* orthorhombic AlAs3Ca3 [Pnma]: r2SCAN shear modulus μ 33 GPa, elastic modulus (E) 81 GPa